We ran WC on Si in Pm-3m and found that its DOS near E_F (about ±0.2 eV) is 0.424 states/eV per atom and its average Fermi velocity is 13.16 10⁵ m/s.

When rhombohedral Ca2O in R-3m (lattice parameters set to Ca2N values) is calculated with DFT (LDA), the DOS near E_F (about ±0.2 eV) is 0.702 states/eV per atom, the average Fermi velocity is 2.692 10⁵ m/s, the isotropically averaged Drude plasma energy is 2.709 eV, the intraband plasma energy for polarisation parallel to the basal plane is 2.962 eV, the intraband plasma frequency ω_p (E ∥ c) is 2.115 eV and the ⟨ρλ⟩ (orientational average) is 25.09 10⁻¹⁶ Ω m².

When Ag2InSn in P3m1 (+2% biaxial strain in the (0001) plane) is calculated with RPBE (remark: doubtful), the DOS near E_F (about ±0.2 eV) is 0.339 states/eV per atom.

We ran DFT (r2SCAN) on RhCuAl4 in I422 and found that its DOS near E_F (about ±0.2 eV) is 0.356 states/eV per atom.

We ran DFT-PBEsol on monoclinic Nb2Ta2HfC5 in Cm (ε_biax = -0.8% in the (001) plane) and found that its DOS near E_F (about ±0.2 eV) is 0.306 states/eV per atom, its E(ε) − E(0) is 3.285 meV per atom and its mean biaxial stress (tension positive) is -5.885 GPa.

We ran DFT-PBEsol on hexagonal Cu6RhIr in P-6m2 (under an applied pressure of 8 GPa) and found that its DOS near E_F (about ±0.2 eV) is 0.871 states/eV per atom.

When monoclinic ordered W0.4Mo0.6 in C2/m is calculated with vdW-DF-cx, the DOS near E_F (about ±0.2 eV) is 0.554 states/eV per atom.

We ran DFT-PBEsol on orthorhombic ordered Sn0.4Ge0.2Si0.4 in Imm2 (uniaxially strained by +2.4% along [100]) and found that its DOS near E_F (about ±0.2 eV) is 0.078 states/eV per atom, its E(ε) − E(0) is 3.658 meV per atom and its uniaxial stress σ (positive in tension) is 1.943 GPa.

We ran DFT-PBEsol on monoclinic Ag8YK in C2/m (ε_biax = -4.5% in the (001) plane) and found that its DOS near E_F (about ±0.2 eV) is 0.365 states/eV per atom.

When hexagonal BiZnPbCl in P-6m2 (ε_biax = +1% in the (0001) plane) is calculated with rev-vdW-DF2, the DOS near E_F (about ±0.2 eV) is 0.274 states/eV per atom and the mean biaxial stress (tension positive) is 0.778 GPa.

We ran DFT (LDA) on face-centered cubic palladium and found that its DOS near E_F (about ±0.2 eV) is 2.259 states/eV per atom and its average Fermi velocity is 2.773 10⁵ m/s.

When CsCl-type AlIr (under an applied pressure of 8 GPa) is calculated with DFT-PBE (remark: doubtful), the DOS near E_F (about ±0.2 eV) is 0.259 states/eV per atom and the average Fermi velocity is 4.656 10⁵ m/s.